{"compound": "Ga₃V₃N₈", "space_group": "P6̄", "system": "under biaxial strain of -2% in the (0001) plane", "method": "DFT-PBE", "calculated energy band gap [eV]": 0.17}
{"compound": "GaAlO₃", "space_group": "R3m", "system": "under biaxial strain of +2% in the (0001) plane, other dimensions fixed", "method": "DFT-PBEsol", "hole conductivity effective mass (directional harmonic mean) [mₑ]": 0.697, "elastic strain energy [meV per atom]": 12.51, "direction-averaged in-plane stress σip (positive for tension) [GPa]": 10.29}